Relaxed structures from a DFT study of the etch step (*Si)3Si(OH) + HCl(g) → (*Si)3SiCl + H2O(g) (HCl replacing OH) on Si(111), with one OH on each top Si atom

They can include metastable forms, forms that only their symmetry keeps from distorting, and reference structures, such as a clean host or a free molecule. Many lattices were held, and may come from another functional. Learned potentials proposed many of the starting structures, and made any amorphous part.

A slab (1 Cl, 19 H, 9 O and 54 Si atoms), relaxed in r2SCAN+rVV10 with the first 27 atoms held:
83
Lattice="11.531 0 0 -5.7655 9.9861 0 0 0 27.5" pbc="T T F"
H 1.922 1.11 6
H 5.765 1.11 6
H 9.609 1.11 6
H 0 4.439 6
H 3.843 4.439 6
H 7.687 4.439 6
H -1.922 7.767 6
H 1.922 7.767 6
H 5.765 7.767 6
Si 1.922 1.11 7.495
Si 5.765 1.11 7.495
Si 9.609 1.11 7.495
Si 0 4.438 7.495
Si 3.844 4.438 7.495
Si 7.687 4.438 7.495
Si -1.922 7.767 7.495
Si 1.922 7.767 7.495
Si 5.766 7.767 7.495
Si 0 0 8.28
Si 3.844 0 8.28
Si 7.687 0 8.28
Si -1.922 3.329 8.28
Si 1.922 3.329 8.28
Si 5.766 3.329 8.28
Si -3.844 6.657 8.28
Si 0 6.657 8.28
Si 3.844 6.657 8.28
Si 3.839 0.006 10.637
Si 11.518 0.006 10.632
Si -1.909 3.329 10.632
Si 1.92 3.317 10.638
Si 5.764 3.305 10.62
Si -3.834 6.665 10.607
Si 0.006 6.666 10.621
Si 3.834 6.657 10.624
Si 1.927 9.985 10.632
Si 5.775 5.536 11.326
Si 7.698 2.222 11.408
Si 1.917 5.537 11.407
Si -1.916 5.558 11.388
Si -3.858 8.877 11.397
Si -0.001 8.883 11.411
Si 3.842 8.868 11.437
Si 0.002 2.216 11.458
Si 3.843 2.222 11.459
Si 5.806 5.547 13.643
Si -1.919 5.582 13.727
Si -3.867 8.867 13.74
Si 0.001 2.216 13.832
Si 3.845 2.205 13.842
Si 7.697 2.241 13.757
Si 1.889 5.545 13.76
Si -0.004 8.892 13.76
Si 3.829 8.869 13.804
Si 3.88 4.488 14.415
Si 7.704 4.474 14.514
Si 5.751 7.717 14.51
Si -1.937 7.791 14.529
Si 1.917 1.061 14.592
Si 5.802 1.119 14.57
Si 9.582 1.112 14.568
Si -0.047 4.457 14.565
Si 1.9 7.757 14.554
O 1.954 0.784 16.224
O 5.801 1.111 16.23
O 9.37 1.168 16.223
O -0.258 4.623 16.196
O 7.62 4.64 16.168
O 4.083 4.694 16.152
O 5.647 7.49 16.173
O 1.956 7.746 16.219
O -1.993 7.759 16.195
H 4.407 5.568 16.443
H 6.672 1.051 16.643
H 8.461 4.547 16.634
H 6.469 7.196 16.588
H -2.153 8.62 16.606
H 1.196 7.351 16.662
H 9.987 0.662 16.762
H 2.064 1.574 16.795
H 0.446 4.251 16.771
H 3.309 4.235 16.858
Cl 2.169 3.502 17.735

A slab (1 Cl, 19 H, 9 O and 54 Si atoms), relaxed in r2SCAN+rVV10 with the first 27 atoms held:
83
Lattice="11.531 0 0 -5.7655 9.9861 0 0 0 27.5" pbc="T T F"
H 1.922 1.11 6
H 5.765 1.11 6
H 9.609 1.11 6
H 0 4.439 6
H 3.843 4.439 6
H 7.687 4.439 6
H -1.922 7.767 6
H 1.922 7.767 6
H 5.765 7.767 6
Si 1.922 1.11 7.495
Si 5.765 1.11 7.495
Si 9.609 1.11 7.495
Si 0 4.438 7.495
Si 3.844 4.438 7.495
Si 7.687 4.438 7.495
Si -1.922 7.767 7.495
Si 1.922 7.767 7.495
Si 5.766 7.767 7.495
Si 0 0 8.28
Si 3.844 0 8.28
Si 7.687 0 8.28
Si -1.922 3.329 8.28
Si 1.922 3.329 8.28
Si 5.766 3.329 8.28
Si -3.844 6.657 8.28
Si 0 6.657 8.28
Si 3.844 6.657 8.28
Si 3.831 0.012 10.641
Si 7.701 0.004 10.624
Si 1.92 3.322 10.632
Si 5.764 3.304 10.619
Si 9.599 3.334 10.634
Si -3.819 6.677 10.625
Si -0.005 6.651 10.618
Si 3.835 6.658 10.619
Si 5.77 9.975 10.631
Si 5.782 5.541 11.303
Si -0.012 2.212 11.394
Si 7.684 2.216 11.435
Si 1.914 5.544 11.402
Si -1.916 5.55 11.444
Si 0.005 8.878 11.352
Si 3.85 8.869 11.426
Si 3.841 2.23 11.462
Si -3.846 8.882 11.471
Si 5.818 5.556 13.609
Si -0.019 2.201 13.733
Si 0.015 8.871 13.672
Si 3.852 2.229 13.847
Si 7.676 2.207 13.799
Si -1.909 5.557 13.815
Si 1.89 5.55 13.754
Si 3.854 8.863 13.788
Si -3.833 8.898 13.856
Si 3.888 4.523 14.408
Si 7.67 4.448 14.525
Si 5.766 7.707 14.524
Si 1.914 7.774 14.523
Si 5.766 1.046 14.562
Si 9.608 1.101 14.561
Si 1.889 1.16 14.609
Si -0.004 4.391 14.56
Si -1.867 7.794 14.556
O 4.028 4.826 16.134
O 5.732 0.727 16.188
O 9.675 1.18 16.219
O 1.73 1.283 16.248
O -0.025 4.349 16.222
O 7.445 4.6 16.173
O 5.594 7.381 16.171
O -1.704 7.831 16.215
O 1.974 7.847 16.183
H 4.556 5.616 16.386
H 0.297 3.531 16.623
H 6.42 7.218 16.645
H -1.395 8.683 16.556
H 9.133 0.544 16.701
H 8.128 4.219 16.737
H 1.207 7.507 16.659
H 5.33 1.408 16.772
H 2.482 1.627 16.774
H 4.068 3.969 16.883
Cl 4.033 2.667 17.842
